Formula; Case; Functional; Remark; Result
surface-fluorinated monoclinic HfO₂(001) bearing 7.6 bridging fluorine atoms per square nanometer; C atom (bonded to O and 2 C, and to O of the surface) of intact adsorbed hexafluoroacetylacetone (enol), areal coverage of 0.95 per square nanometer; r²SCAN on r²SCAN+rVV10 geometries; "one of several forms of this termination; the surface is metastable, as it has a lower form; at best metastable, as a reacted form is lower"; "initial-state Bader charge of C (no core hole) 1.05 e; Bader charge on C in the core-hole state, including the charge of the hole -0.02 e; change in adsorbate Bader electron population from the ground state to the core-hole state (overestimates electron transfer) 0.56"
adsorbate-free Al (111) facet; "C atom (bonded to 3 H and N; one of 8 alike) of intact adsorbed Zr(NMe2)4, areal coverage of 0.91 per square nanometer"; r²SCAN on r²SCAN+rVV10 geometries; -; "initial-state Bader charge of C (no core hole) 0.31 e; Bader charge on C in the core-hole state, including the charge of the hole -0.80 e; change in adsorbate Bader electron population from the ground state to the core-hole state (overestimates electron transfer) 0.53; range of initial-state C 1s core-level shifts among like atoms (max − min) 0.36 eV"
4H-carborundum; complex of Ti on the Si site and interstitial C, 4H polytype, charge 0, on the Si site with 4 C at 1.88 to 1.89 Å and the C site with 4 Si at 1.89 Å, atom: C with 1 C at 1.34 Å, 1 Si at 1.73 Å and 1 Ti at 2.01 Å, part of the defect; r2SCAN; -; ground-state partial charge on carbon from Bader analysis -1.21 e
α-cristobalite SiO2(101) with 4.9 single silanols per nm²; "C atom (bonded to 3 C and La; one of 3 alike) of intact adsorbed La(iPrCp)3, coverage 0.61 per nm²"; r²SCAN on r²SCAN+rVV10 geometries; -; "initial-state Bader charge of C (no core hole) -0.14 e; range of initial-state C 1s core-level shifts among like atoms (max − min) 0.08 eV"
adsorbate-free Cu (111) facet; "C atom (bonded to 3 H and N; one of 4 alike) of intact adsorbed Mo(NtBu)2(NMe2)2, areal coverage of 0.67 per square nanometer"; r²SCAN on r²SCAN+rVV10 geometries; -; "initial-state Bader charge of C (no core hole) 0.28 e; Bader charge on C in the core-hole state, including the charge of the hole -0.81 e; change in adsorbate Bader electron population from the ground state to the core-hole state (overestimates electron transfer) 0.56"
amorphous Al₂O₃ surface at a coverage of 7.2 OH per nm²; "C atom (bonded to 3 H and C; one of 9 alike) of intact adsorbed Ta(NtBu)(NEt2)3, areal coverage of 0.45 per square nanometer"; r²SCAN on r²SCAN+rVV10 geometries; "one small patch, and a learned potential made the glass; the surface is metastable, as it has a lower form; at best metastable, as a reacted form is lower"; "initial-state Bader charge of C (no core hole) 0.06 e; Bader charge on C in the core-hole state, including the charge of the hole -1.08 e; change in adsorbate Bader electron population from the ground state to the core-hole state (overestimates electron transfer) 0.07; range of initial-state C 1s core-level shifts among like atoms (max − min) 0.48 eV"
hydroxylated β-Ga₂O₃(010) (5.8 terminal OH/nm², 5.8 bridging OH/nm²); "C atom (in C4H10AlO; bonded to 3 H and C; one of 2 alike) of the adsorbed product of the step O-H* + AlMe2(OiPr) → O-AlMe(OiPr)* + CH4, areal coverage of 0.73 per square nanometer"; r²SCAN on r²SCAN+rVV10 geometries; the product may have lower forms; "initial-state Bader charge of C (no core hole) 0.08 e; Bader charge on C in the core-hole state, including the charge of the hole -1.09 e; change in adsorbate Bader electron population from the ground state to the core-hole state (overestimates electron transfer) 0.11; range of initial-state C 1s core-level shifts among like atoms (max − min) 0.13 eV"
bare, unpassivated NiSi(010) (space group No. 62, Pnma setting, b shortest); C atom (bonded to 2 H, C and S) of intact adsorbed BuSH, areal coverage of 0.89 per square nanometer; r²SCAN on r²SCAN+rVV10 geometries; "the thin slab distorts; the surface is metastable, as it has a lower form; at best metastable, as a reacted form is lower"; "initial-state Bader charge of C (no core hole) -0.10 e; Bader charge on C in the core-hole state, including the charge of the hole -1.06 e; change in adsorbate Bader electron population from the ground state to the core-hole state (overestimates electron transfer) 0.51"
bare Mo(110); C atom (bonded to O and Co) of intact adsorbed Co(CO)3(NO), coverage 0.89 per nm²; r²SCAN on r²SCAN+rVV10 geometries; -; "initial-state Bader charge of C (no core hole) 0.99 e; Bader charge on C in the core-hole state, including the charge of the hole 0.35 e; change in adsorbate Bader electron population from the ground state to the core-hole state (overestimates electron transfer) 0.92"
H_fcc/Ru(0001) at θ_H = 1; "C atom (in a molecule with no bond to the surface; bonded to 2 H and 2 C; one of 2 alike) of intact adsorbed Ru(EtCp)2, areal coverage of 0.99 per square nanometer"; r²SCAN on r²SCAN+rVV10 geometries; -; "initial-state Bader charge of C (no core hole) 0.08 e; Bader charge on C in the core-hole state, including the charge of the hole -1.08 e; change in adsorbate Bader electron population from the ground state to the core-hole state (overestimates electron transfer) 0.24"
bare In0.5Ga0.5As(110); "C atom (bonded to 3 H and Si; one of 3 alike) of intact adsorbed SiMe3(NMe2), coverage 0.69 per nm²"; r²SCAN on r²SCAN+rVV10 geometries; the alloy is an ordered stand-in; "initial-state Bader charge of C (no core hole) -0.80 e; Bader charge on C in the core-hole state, including the charge of the hole -1.41 e; change in adsorbate Bader electron population from the ground state to the core-hole state (overestimates electron transfer) 0.13; range of initial-state C 1s core-level shifts among like atoms (max − min) 0.16 eV"
adsorbate-free Co (0001) facet; "C atom (in C4O4W; bonded to O and W; one of 3 alike) of the adsorbed product of the step W(CO)5* → W(CO)4* + CO* (earlier: W(CO)6 dissociates at its bond to CO), areal coverage of 1.19 per square nanometer"; r²SCAN on r²SCAN+rVV10 geometries; the product may have lower forms; "initial-state Bader charge of C (no core hole) 0.90 e; Bader charge on C in the core-hole state, including the charge of the hole 0.25 e; change in adsorbate Bader electron population from the ground state to the core-hole state (overestimates electron transfer) 0.92; range of initial-state C 1s core-level shifts among like atoms (max − min) 0.14 eV"
(1̄11)-oriented monoclinic ZrO₂ after surface hydroxylation (4.5 × 10¹⁴ OH/cm² in bridging sites); C atom (bonded to 3 H and C) of intact adsorbed BuNH2, areal coverage of 0.75 per square nanometer; r²SCAN on r²SCAN+rVV10 geometries; a bond of the surface opens; "initial-state Bader charge of C (no core hole) 0.07 e; Bader charge on C in the core-hole state, including the charge of the hole -1.10 e; change in adsorbate Bader electron population from the ground state to the core-hole state (overestimates electron transfer) 0.07"
TiN(111), with a full layer of O in the places of the next N, and H on one O in three; "C atom (in C2H5Zn; bonded to 2 H, C and Zn) of the adsorbed product of the step O-H* + ZnEt2 → O-ZnEt* + C2H6, coverage 1.08 per nm²"; r²SCAN on r²SCAN+rVV10 geometries; "an idealized termination; the product may have lower forms; the hole is probably overscreened in this small cell"; "Bader charge on C in the core-hole state, including the charge of the hole -1.12 e; change in adsorbate Bader electron population from the ground state to the core-hole state (overestimates electron transfer) 0.44"
amorphous Ta₂O₅ surface at a coverage of 4.7 OH per nm²; "C atom (in C9H21O3Ti; bonded to H, O and 2 C; one of 3 alike) of the adsorbed product of the step O-H* + Ti(OiPr)4 → O-Ti(OiPr)3* + iPrOH, areal coverage of 0.79 per square nanometer"; r²SCAN on r²SCAN+rVV10 geometries; "one small patch, and a learned potential made the glass; the surface is metastable, as it has a lower form; the product may have lower forms"; "initial-state Bader charge of C (no core hole) 0.52 e; Bader charge on C in the core-hole state, including the charge of the hole -0.55 e; change in adsorbate Bader electron population from the ground state to the core-hole state (overestimates electron transfer) 0.13; range of initial-state C 1s core-level shifts among like atoms (max − min) 0.10 eV"
germanium (100) surface (2×1) whose dimers each carry one hydrogen atom and one SH group, with all the groups on the same side of the row; "C atom (in C2H6In; bonded to 3 H and In; one of 2 alike) of the adsorbed product of the step S-H* + InMe3 → S-InMe2* + CH4, areal coverage of 0.78 per square nanometer"; r²SCAN on r²SCAN+rVV10 geometries; the product may have lower forms; "initial-state Bader charge of C (no core hole) -0.33 e; Bader charge on C in the core-hole state, including the charge of the hole -1.17 e; change in adsorbate Bader electron population from the ground state to the core-hole state (overestimates electron transfer) 0.21; range of initial-state C 1s core-level shifts among like atoms (max − min) 0.11 eV"